r2SCAN, from the Fermi surface predicts that orthorhombic MnRhGe [Pnma] has a mean plasma frequency of 3.08 eV.

r²SCAN gives MgCu4Sn [F-43m] a total magnetic moment per atom of 0.00 Bohr magnetons per atom.